Calculated properties

PBE0-1/3 gives ordered Na₀.₅Li₀.₅HgI₃ (space group Cm) (remark: doubtful: it includes the strain energy of another functional's geometry) an energy of mixing ΔE_mix (reference states: NaHgI₃ and LiHgI₃, both in space group C2/m) of 2.848 meV per atom.